Simulation summary

MoCp(CO)2(NO) adsorbed on Mo(110) precovered with 11.4 O per nm², slab cell with a surface area of 1.75 nm² by optB88-vdW//rev-vdW-DF2 (remark: the same calculation in rev-vdW-DF2 missed its lab check on clean surfaces; the layer rearranges into a higher form than its reference, and a lower one may exist; an adsorbed state may be short-lived; it may split as it lands; the layer has a lower arrangement that the search missed) -> change in E_ads with respect to the pristine surface (positive = less strongly bound) 2.96 eV
atomic N adsorbed on Ru(0001) precovered with 1.3 PhEt per nm², 1.59 nm² cell, PhEt: ethylbenzene by r2SCAN+rVV10//rev-vdW-DF2 (remark: the same calculation in rev-vdW-DF2 missed its lab check on clean surfaces; the clean surface's cell may differ in width) -> change in E_ads with respect to the pristine surface (positive = less strongly bound) -0.01 eV